Relaxed structures from a DFT study of randomly placed Al atoms on Ni sites in Ni3Al (Pm-3m); 5.8 per 100 lattice sites, or 8% of the Ni sites, begun with parallel moments

They can include metastable forms, forms that only their symmetry keeps from distorting, and reference structures, such as a clean host or a free molecule. Many lattices were held, and may come from another functional. Learned potentials proposed many of the starting structures, and made any amorphous part.

A periodic cell (64 Al and 144 Ni atoms), relaxed in PBEsol with the lattice free:
208
Lattice="0.0046 -10.5649 -7.0996 0.0007 -7.0472 10.6552 -14.1613 0.0046 0.0022" pbc="T T T"
Ni -12.472 -10.544 -5.318
Ni -8.849 -10.488 -5.342
Ni -5.208 -10.466 -5.32
Ni -1.782 -10.536 -5.316
Ni -10.686 -8.773 -5.35
Al -0.017 -8.794 -5.318
Ni -7.046 -8.714 -5.323
Ni -3.469 -8.723 -5.317
Ni -8.823 -12.255 -3.588
Ni -12.404 -12.259 -3.542
Ni -5.228 -12.255 -3.529
Ni -1.869 -12.272 -3.507
Al -10.64 -10.513 -3.547
Al -7.026 -10.512 -3.538
Ni -12.47 -8.775 -3.516
Ni -8.822 -8.793 -3.524
Ni -1.718 -8.82 -3.502
Ni -5.296 -8.708 -3.462
Al -10.585 -7.179 -3.517
Al -0.163 -7.02 -3.499
Ni -8.887 -5.347 -3.528
Ni -5.292 -5.289 -3.535
Ni -1.767 -5.276 -3.546
Al -0.026 -10.642 -3.425
Al -3.549 -10.405 -3.412
Al -3.427 -7.049 -3.417
Al -7.078 -7.017 -3.309
Ni -5.356 -14.074 -1.765
Ni -1.792 -14.09 -1.764
Al -8.842 -13.955 -1.785
Ni -10.645 -12.311 -1.778
Ni -7.058 -12.329 -1.787
Ni -8.855 -10.581 -1.77
Ni -14.103 -5.338 -1.776
Ni -10.683 -5.349 -1.807
Ni -3.503 -5.217 -1.779
Ni -12.436 -3.541 -1.813
Al -5.307 -3.513 -1.78
Ni -1.66 -3.544 -1.773
Ni -3.544 -12.309 -1.748
Ni -0.004 -12.321 -1.726
Ni -12.397 -10.508 -1.733
Ni -5.304 -10.547 -1.692
Ni -1.771 -10.545 -1.723
Ni -10.61 -8.795 -1.715
Ni -7.097 -8.81 -1.68
Ni -0.021 -8.765 -1.7
Ni -8.897 -7.033 -1.707
Ni -5.289 -6.965 -1.651
Ni -1.742 -7.021 -1.687
Ni -7.115 -5.17 -1.736
Ni -8.908 -3.511 -1.745
Ni -3.52 -8.757 -1.642
Al -12.404 -7.133 -1.649
Al -14.143 -14.113 -0.05
Al -3.545 -14.098 -0.038
Ni -8.894 -12.38 0.025
Ni -12.394 -12.302 -0.009
Ni -5.296 -12.324 0.002
Ni -1.741 -12.349 -0.002
Al -7.183 -10.683 0.004
Al -10.618 -10.571 0.028
Al -3.444 -10.649 0.03
Al -14.156 -10.539 0.028
Ni -8.858 -8.827 0.032
Al -5.321 -8.801 0.022
Al -7.183 -6.922 0.007
Al -3.454 -6.915 0.042
Ni -1.707 -5.265 0.041
Ni -8.908 -5.217 0.026
Ni -5.307 -5.185 0.022
Al -3.405 -3.6 0.004
Al -10.68 -3.493 0.012
Ni -5.219 -1.763 0
Ni -1.763 -1.753 -0.004
Ni -12.463 -1.742 0
Ni -8.878 -1.703 0
Al -10.727 -14.094 0.05
Ni -12.376 -8.773 0.093
Ni -1.764 -8.798 0.056
Ni -12.378 -5.332 0.087
Al -14.14 -3.6 0.131
Al -7.154 -3.464 0.126
Al -6.997 -14.016 0.158
Al -10.531 -7.037 0.175
Al -0.067 -7.043 0.201
Ni -10.642 -15.878 1.729
Ni -3.507 -15.863 1.709
Ni 0.002 -15.857 1.703
Ni -12.435 -14.096 1.736
Ni -8.889 -14.12 1.742
Ni -1.741 -14.102 1.7
Ni -14.148 -12.302 1.738
Ni -5.31 -10.602 1.724
Ni -7.093 -8.857 1.709
Ni -3.552 -8.816 1.732
Ni -5.326 -7.028 1.707
Ni -10.644 -1.671 1.743
Ni -7.02 -1.639 1.748
Ni -7.067 -15.908 1.751
Ni -5.239 -14.112 1.754
Ni -10.641 -12.337 1.779
Ni -7.08 -12.309 1.798
Ni -3.523 -12.348 1.758
Ni -12.376 -10.58 1.8
Ni -8.859 -10.605 1.805
Ni -1.764 -10.58 1.79
Ni -10.591 -8.835 1.823
Ni 0.004 -8.837 1.825
Ni -8.812 -7.026 1.82
Ni -1.811 -7.048 1.841
Ni -3.546 -5.277 1.806
Ni -7.079 -5.25 1.774
Ni -12.413 -3.475 1.834
Ni -8.869 -3.451 1.784
Ni -5.212 -3.483 1.771
Ni -1.825 -3.508 1.829
Al -3.528 -1.705 1.806
Ni -0.057 -1.736 1.79
Ni -12.365 -7.046 1.891
Ni -0.023 -5.281 1.911
Ni -10.588 -5.245 1.878
Al -7.065 -14.128 3.345
Al -3.485 -17.51 3.435
Al -10.74 -14.121 3.449
Al -3.412 -14.117 3.439
Al -0.006 -14.003 3.431
Al -7.054 -7.165 3.447
Al -10.62 -3.353 3.449
Al -6.969 -3.381 3.38
Al -10.667 -17.576 3.529
Al -7.05 -17.584 3.534
Ni -12.474 -15.852 3.52
Ni -8.87 -15.832 3.521
Ni -5.265 -15.821 3.519
Ni -1.69 -15.849 3.509
Ni -8.863 -12.414 3.54
Ni -5.286 -12.414 3.533
Ni -1.767 -12.332 3.524
Al -3.57 -10.613 3.519
Ni -5.316 -8.86 3.5
Ni -1.821 -8.85 3.54
Al -3.601 -7.069 3.542
Ni -5.361 -5.295 3.519
Ni -12.39 -12.332 3.578
Al -14.142 -10.581 3.55
Al -10.618 -10.608 3.564
Al -7.061 -10.626 3.56
Ni -8.811 -8.868 3.559
Ni -12.357 -8.832 3.564
Al -10.469 -7.109 3.574
Al -0.094 -7.149 3.563
Al -12.386 -5.267 3.566
Ni -1.822 -5.289 3.577
Ni -8.731 -5.179 3.581
Al -0.113 -3.389 3.572
Al -3.575 -3.6 3.671
Ni -1.783 -10.589 5.248
Ni -12.353 -7.053 5.236
Ni -0.022 -5.267 5.216
Al -8.831 -14.142 5.296
Al -5.274 -14.109 5.336
Ni -1.712 -14.084 5.303
Ni -7.077 -12.472 5.325
Ni -3.512 -12.413 5.32
Ni -0.007 -12.335 5.324
Ni -5.303 -10.654 5.308
Ni -8.869 -10.649 5.294
Ni -7.075 -8.867 5.313
Ni -10.577 -8.818 5.311
Ni -3.567 -8.847 5.29
Ni -0.002 -8.818 5.285
Ni -5.359 -7.124 5.314
Ni -1.822 -7.069 5.295
Ni -8.75 -7.041 5.319
Al -6.969 -5.323 5.321
Ni -3.612 -5.339 5.345
Ni -10.56 -5.216 5.252
Ni -12.392 -3.493 5.259
Ni -12.457 -14.098 5.352
Ni -10.616 -12.407 5.35
Ni -12.36 -10.561 5.358
Al -14.156 -6.96 6.932
Al -12.375 -12.303 7.027
Al -7.188 -10.619 7.006
Al -3.432 -10.582 6.995
Al -0.103 -10.571 6.955
Al -10.602 -7.031 7.039
Ni -12.382 -5.297 7.008
Ni -1.793 -5.309 7.045
Ni -8.773 -5.223 7.042
Al -10.528 -10.478 7.109
Ni -5.303 -8.92 7.084
Ni -12.419 -8.802 7.061
Ni -8.842 -8.801 7.098
Ni -1.737 -8.798 7.055
Al -3.559 -7.106 7.087
Ni -5.339 -5.333 7.12
Al -7.058 -7.185 7.192
Al -14.146 -8.824 8.828
Ni -1.708 -7.056 8.82
Ni -12.45 -7.031 8.823
Ni -7.094 -8.892 8.911
Ni -3.468 -8.882 8.857
Ni -10.678 -8.775 8.876
Ni -5.282 -7.118 8.865
Ni -8.873 -7.046 8.854
Al -0.02 -7.052 10.629

A periodic cell (64 Al and 144 Ni atoms), relaxed in PBEsol with the lattice free:
208
Lattice="-10.6681 -7.0605 -3.5371 -7.1085 3.5231 10.6144 -3.5548 10.594 -7.0849" pbc="T T T"
Al -14.191 3.52 -10.594
Ni -12.456 3.533 -8.822
Ni -10.644 5.291 -8.831
Ni -8.821 7.126 -8.792
Al -10.512 6.992 -7.152
Ni -12.444 1.76 -7.085
Al -10.665 3.522 -7.094
Al -14.132 3.627 -7.059
Ni -8.85 5.265 -7.088
Ni -12.424 5.355 -7.091
Al -7.064 7.088 -7.042
Ni -5.278 8.813 -7.006
Al -8.932 0.108 -5.383
Ni -14.199 1.775 -5.369
Ni -16.018 3.538 -5.366
Ni -8.899 3.482 -5.357
Ni -7.111 5.289 -5.355
Ni -12.443 -0.015 -5.306
Ni -10.701 1.74 -5.342
Ni -12.436 3.581 -5.309
Ni -14.265 5.316 -5.313
Ni -10.647 5.328 -5.31
Al -12.468 6.957 -5.274
Ni -8.884 7.051 -5.31
Ni -10.627 -1.69 -5.208
Ni -5.309 7.022 -5.242
Ni -7.091 8.8 -5.22
Ni -3.53 8.802 -5.237
Ni -5.289 10.588 -5.218
Al -7.117 3.607 -3.658
Al -14.223 0.017 -3.582
Al -7.031 0.026 -3.606
Ni -16 1.773 -3.607
Ni -12.473 1.818 -3.562
Ni -8.864 1.758 -3.562
Al -14.245 3.549 -3.556
Al -10.665 3.528 -3.564
Ni -8.92 5.26 -3.562
Ni -8.909 8.811 -3.556
Al -10.754 -3.616 -3.528
Ni -12.467 -1.769 -3.545
Ni -5.371 1.711 -3.505
Ni -16.054 5.234 -3.505
Ni -12.454 5.333 -3.506
Ni -5.333 5.26 -3.534
Al -14.393 6.936 -3.521
Al -7.198 6.941 -3.539
Al -3.449 6.924 -3.536
Al -5.314 8.804 -3.525
Al -7.208 10.661 -3.545
Al -8.916 -1.774 -3.403
Al -10.825 0.108 -3.447
Al -3.653 3.484 -3.417
Al -10.599 7.07 -3.428
Ni -10.661 -5.313 -1.779
Ni -8.884 -3.553 -1.768
Ni -12.504 -3.544 -1.809
Ni -14.232 -1.768 -1.801
Ni -10.735 -1.764 -1.774
Ni -15.968 0.008 -1.831
Ni -12.498 0.017 -1.77
Ni -8.882 0.048 -1.754
Ni -14.23 1.776 -1.814
Ni -10.64 1.814 -1.772
Ni -12.436 3.535 -1.793
Ni -8.859 3.566 -1.779
Ni -10.679 5.301 -1.778
Ni -7.115 5.282 -1.769
Ni -3.56 5.266 -1.756
Ni -5.322 7.038 -1.833
Ni -12.534 7.11 -1.79
Ni -8.887 7.063 -1.752
Al -14.369 8.845 -1.779
Ni -7.127 8.814 -1.84
Ni -10.713 8.903 -1.792
Ni -8.911 10.586 -1.79
Ni -7.132 12.331 -1.788
Ni -7.06 -1.687 -1.717
Al -5.226 -0.058 -1.714
Ni -3.541 1.687 -1.742
Al -7.198 1.834 -1.738
Ni -16.018 3.494 -1.736
Ni -5.413 3.502 -1.738
Ni -1.759 3.502 -1.741
Ni -17.803 5.241 -1.707
Ni -14.239 5.273 -1.713
Ni -16.061 7.028 -1.7
Al -10.845 -3.623 -0.099
Al -8.935 -1.765 -0.115
Ni -12.527 8.948 -0.051
Ni -12.494 -5.315 -0.004
Al -14.239 -3.529 -0.004
Ni -12.484 -1.769 -0.019
Al -14.244 0.004 -0.03
Al -10.769 0.092 -0.025
Ni -15.99 1.743 -0.027
Ni -5.377 1.721 -0.005
Ni -1.772 1.732 0.011
Ni -12.441 1.778 -0.033
Ni -8.864 1.798 0.03
Al -17.882 3.369 0.011
Al -14.132 3.446 -0.029
Al -3.578 3.503 -0.029
Al -10.647 3.554 -0.027
Ni -19.582 5.248 0.019
Al -16.023 5.238 0.009
Ni -12.424 5.299 -0.03
Ni -8.905 5.321 -0.014
Ni -5.322 5.297 -0.021
Al -10.712 7.099 -0.047
Al -7.09 7.063 -0.038
Ni -15.983 8.836 0.045
Ni -8.901 8.817 -0.032
Al -7.137 10.563 -0.022
Ni -8.889 12.351 0.004
Ni -5.291 -1.733 0.062
Al -7.122 3.646 0.108
Al -17.89 7.039 0.102
Al -14.133 7.064 0.088
Al -10.575 10.597 0.082
Al -7.094 0.012 0.202
Al -3.414 -0.026 0.155
Ni -10.671 -1.86 1.677
Ni -7.174 -1.893 1.724
Ni -12.482 0 1.715
Ni -8.942 -0.037 1.713
Ni -14.21 1.782 1.728
Ni -10.665 1.812 1.734
Ni -19.595 3.434 1.746
Ni -16.008 3.481 1.7
Ni -12.398 3.539 1.727
Ni -17.81 5.241 1.724
Ni -14.208 5.264 1.7
Ni -10.661 5.308 1.735
Ni -16.001 7.046 1.713
Ni -12.444 7.074 1.74
Ni -8.899 7.063 1.713
Ni -10.687 8.816 1.745
Ni -7.11 8.804 1.718
Ni -12.486 -3.549 1.76
Ni -14.226 -1.763 1.76
Ni -15.972 0.006 1.769
Ni -5.297 -0.009 1.773
Ni -17.764 1.66 1.777
Ni -7.115 1.807 1.783
Ni -3.571 1.776 1.764
Ni -5.323 3.539 1.759
Ni -8.896 3.567 1.777
Ni -7.102 5.336 1.766
Ni -14.212 8.843 1.795
Ni -12.422 10.603 1.793
Ni -8.886 10.553 1.785
Ni -10.645 12.354 1.789
Al -10.77 0.07 3.347
Al -7.045 -0.026 3.397
Al -17.899 3.479 3.421
Al -14.129 3.536 3.414
Ni -16.015 5.234 3.439
Al -10.743 7.042 3.44
Al -7.012 7.065 3.434
Al -14.221 -3.637 3.476
Ni -12.478 -1.763 3.501
Ni -9.003 -1.738 3.542
Al -14.224 0.121 3.458
Ni -8.877 1.738 3.488
Ni -12.438 1.798 3.522
Ni -5.355 1.802 3.528
Al -10.629 3.56 3.534
Al -7.104 3.576 3.533
Ni -12.425 5.288 3.502
Ni -5.318 5.299 3.524
Ni -8.873 5.367 3.528
Al -14.216 7.015 3.499
Ni -8.915 8.705 3.517
Ni -12.439 8.807 3.542
Ni -15.912 -1.764 3.562
Ni -15.993 1.836 3.551
Al -10.669 10.539 3.555
Al -17.619 0.003 3.684
Ni -15.935 -3.546 5.318
Ni -17.701 -1.783 5.331
Al -14.19 -1.747 5.314
Ni -12.469 0.062 5.297
Al -8.854 0.106 5.28
Ni -10.652 1.741 5.277
Ni -7.08 1.742 5.285
Ni -12.4 3.548 5.273
Ni -8.831 3.544 5.273
Ni -5.326 3.54 5.31
Ni -14.205 5.252 5.259
Ni -10.66 5.348 5.311
Ni -7.067 5.356 5.318
Ni -12.448 7.021 5.291
Al -8.865 7.031 5.334
Ni -10.672 8.71 5.317
Ni -15.895 0.049 5.413
Ni -14.234 1.855 5.351
Al -10.515 3.546 6.975
Ni -15.946 -1.748 7.095
Ni -8.843 1.74 7.092
Ni -12.391 1.853 7.069
Al -7.081 3.536 7.074
Ni -8.839 5.338 7.104
Ni -8.856 8.697 7.118
Al -14.062 0.04 7.222
Al -10.723 0.121 7.228
Ni -10.582 1.845 8.906
Ni -8.827 3.529 8.872

A periodic cell (64 Al and 144 Ni atoms), relaxed in PBEsol with the lattice free:
208
Lattice="-3.5243 10.5542 -0.005 -0.0018 0.0061 -14.3209 -14.1044 -3.5205 -0.0003" pbc="T T T"
Ni -12.369 -1.764 -14.312
Al -6.971 0.001 -14.307
Ni -12.327 1.833 -14.319
Ni -8.751 1.754 -14.317
Ni -5.228 1.788 -14.306
Al -7.022 3.512 -14.309
Ni -12.304 5.234 -14.317
Ni -8.78 5.264 -14.312
Ni -5.322 5.274 -14.301
Ni -1.807 5.375 -14.302
Al -14.115 3.546 -14.173
Al -10.453 3.53 -14.231
Al -3.565 3.648 -14.227
Al -3.671 7.031 -14.222
Ni -14.167 -1.779 -12.586
Ni -10.539 -1.768 -12.575
Ni -12.335 0.043 -12.573
Ni -8.764 0.001 -12.572
Ni -1.865 -0.001 -12.552
Ni -14.119 1.807 -12.574
Ni -10.551 1.781 -12.583
Ni -1.812 3.555 -12.567
Ni -14.095 5.3 -12.598
Ni -15.901 6.978 -12.58
Ni -12.287 7.034 -12.576
Ni -3.613 8.769 -12.566
Ni -5.231 0.011 -12.508
Ni -7.012 1.769 -12.513
Ni -3.536 1.794 -12.507
Ni -12.302 3.53 -12.527
Ni -8.767 3.51 -12.498
Ni -5.289 3.537 -12.479
Ni -15.918 3.557 -12.507
Ni -10.544 5.276 -12.526
Ni -7.049 5.254 -12.486
Ni -3.554 5.316 -12.465
Ni -8.767 7.008 -12.509
Ni -5.386 7.01 -12.474
Ni -10.515 8.789 -12.547
Al -7.082 8.75 -12.483
Al -12.338 -1.787 -11.02
Al -14.197 0.065 -10.974
Al -10.496 0.16 -10.868
Al -14.093 3.644 -10.852
Al -14.001 6.89 -10.871
Al -3.65 10.398 -10.87
Ni -8.846 -1.747 -10.789
Al -7.04 -0.007 -10.762
Ni -15.834 1.817 -10.754
Ni -12.395 1.762 -10.779
Ni -1.73 1.754 -10.77
Al -10.586 3.485 -10.753
Ni -15.881 5.313 -10.764
Ni -12.282 5.264 -10.758
Al -10.58 7.057 -10.752
Al -3.533 0.095 -10.65
Ni -8.775 1.783 -10.749
Ni -5.286 1.771 -10.712
Al -7.032 3.537 -10.695
Al -3.5 3.53 -10.711
Ni -8.851 5.256 -10.718
Ni -5.264 5.279 -10.655
Al -3.539 7.08 -10.713
Ni -8.786 8.8 -10.716
Ni -5.386 8.773 -10.721
Al -7.079 6.921 -10.597
Ni -12.389 -0.116 -9.102
Ni -15.852 7.154 -9.082
Al -14.18 -1.808 -8.967
Al -10.484 -1.761 -8.972
Ni -7.112 -1.728 -8.958
Ni -8.852 0.033 -8.981
Ni -10.658 1.749 -8.969
Ni -7.058 1.745 -8.964
Al -14.068 1.788 -8.978
Ni -12.402 3.539 -8.952
Ni -8.875 3.497 -8.976
Ni -1.635 3.531 -9.003
Ni -15.785 3.565 -8.962
Ni -14.115 5.324 -8.96
Ni -10.606 5.264 -8.957
Ni -12.385 7.028 -8.983
Ni -8.878 7.048 -8.958
Ni -7.073 8.833 -8.955
Ni -3.479 8.854 -8.957
Ni -5.312 0.011 -8.942
Ni -1.73 -0.029 -8.942
Ni -3.47 1.753 -8.93
Ni -5.252 3.496 -8.906
Ni -7.088 5.246 -8.885
Ni -3.426 5.303 -8.918
Ni -5.247 7.082 -8.921
Al -7.207 3.432 -7.261
Al -3.31 3.434 -7.253
Al -5.249 5.298 -7.305
Al -10.706 7.056 -7.252
Al -7.081 7.142 -7.303
Ni -12.32 -1.707 -7.158
Al -7.082 0.008 -7.154
Al -10.518 0.085 -7.152
Ni -12.393 1.672 -7.167
Ni -8.85 1.743 -7.164
Ni -15.787 1.792 -7.167
Ni -5.283 1.777 -7.172
Al -10.603 3.499 -7.168
Ni -15.818 5.346 -7.167
Ni -12.347 5.28 -7.152
Ni -8.865 5.324 -7.179
Al -3.405 7.169 -7.194
Ni -8.88 8.78 -7.174
Ni -5.269 8.831 -7.166
Ni -8.878 -1.737 -7.132
Al -14.199 -0.028 -7.065
Al -3.546 -0.014 -7.144
Ni -1.687 1.681 -7.13
Al -14.083 3.609 -7.053
Al -14.095 7.002 -7.055
Al -17.572 6.972 -7.046
Ni -7.018 5.242 -5.491
Ni -3.546 5.226 -5.506
Ni -5.298 7.016 -5.498
Ni -5.316 -0.008 -5.382
Ni -7.072 1.792 -5.374
Ni -3.501 1.77 -5.375
Al -5.282 3.421 -5.387
Ni -15.891 3.524 -5.395
Ni -12.299 3.474 -5.382
Ni -8.811 3.546 -5.407
Ni -10.603 5.325 -5.378
Al -8.842 7.025 -5.385
Ni -7.059 8.722 -5.414
Ni -10.602 8.751 -5.355
Ni -14.1 -1.725 -5.297
Ni -10.576 -1.695 -5.306
Al -12.333 -0.008 -5.275
Ni -8.798 -0.002 -5.334
Ni -1.753 -0.007 -5.349
Ni -14.098 1.709 -5.336
Ni -10.562 1.708 -5.332
Ni -1.765 3.524 -5.346
Ni -14.106 5.311 -5.325
Ni -12.354 7.048 -5.336
Ni -15.852 7.093 -5.311
Ni -3.514 8.805 -5.347
Al -3.561 -0.108 -3.689
Al -14.093 3.521 -3.75
Al -10.455 3.526 -3.665
Al -3.66 7.001 -3.713
Al -7.015 -0.012 -3.569
Ni -8.781 1.741 -3.563
Ni -5.242 1.793 -3.586
Ni -1.822 1.752 -3.566
Ni -15.876 1.854 -3.6
Al -3.418 3.655 -3.587
Ni -15.894 5.238 -3.582
Ni -12.332 5.216 -3.583
Ni -5.307 5.193 -3.647
Ni -8.788 5.339 -3.605
Ni -8.825 8.712 -3.592
Ni -5.289 8.799 -3.61
Ni -8.804 -1.763 -3.528
Ni -12.351 -1.704 -3.489
Al -0.007 0.01 -3.534
Ni -12.322 1.76 -3.541
Al -7.142 3.511 -3.519
Al -14.107 7.033 -3.522
Al -10.671 7.009 -3.475
Al -6.939 7.012 -3.547
Al -14.223 0.026 -3.423
Al -10.477 0.003 -3.416
Ni -5.234 -0.019 -1.8
Ni -1.843 -0.018 -1.799
Ni -10.538 1.812 -1.762
Ni -6.983 1.753 -1.782
Al -3.532 1.784 -1.813
Ni -14.122 1.893 -1.77
Al -15.927 3.54 -1.801
Al -12.303 3.521 -1.785
Ni -8.787 3.507 -1.766
Ni -5.237 3.539 -1.799
Ni -14.112 5.169 -1.784
Ni -10.539 5.211 -1.785
Ni -7.033 5.245 -1.818
Ni -3.562 5.354 -1.794
Ni -15.896 6.997 -1.766
Ni -8.802 7.006 -1.801
Ni -5.293 7.018 -1.797
Ni -3.583 8.748 -1.801
Ni -10.548 8.778 -1.781
Ni -7.06 8.768 -1.824
Ni -14.165 -1.76 -1.745
Ni -10.576 -1.776 -1.736
Ni -12.356 0.042 -1.74
Ni -8.741 0.003 -1.739
Ni -1.837 3.595 -1.728
Ni -12.348 6.98 -1.749
Al -7.057 6.934 -0.081
Ni -8.762 -1.775 -0.008
Al -14.132 0.04 -0.007
Al -10.553 0.006 -0.016
Al -3.555 -0.011 0
Ni -1.855 1.778 -0.004
Ni -15.922 5.216 -0.009
Al -14.107 7.005 -0.022
Al -10.528 7.008 -0.011
Ni -8.752 8.761 -0.006
Ni -5.387 8.772 -0.01
Al -3.594 10.521 -0.027
